{"formula": "NbN (niobium nitride)", "sg": "P-6m2", "case": "Na solute, Δμ_i ≤ 0 and vacancy E_f ≥ 0 as the only bounds on the rich limits, no limits from other compounds", "xc": "PBEsol on r2SCAN geometries", "remark": "the same calculation in r2SCAN missed its lab check; a structure wasn't relaxed in its final electronic state; this route is in doubt", "equilibrium activation energy of diffusion by Nb vacancies, from its most stable site (Nb-rich) [eV]": 5.69, "equilibrium activation energy of diffusion by Nb vacancies, from its most stable site (N-rich) [eV]": 3.03}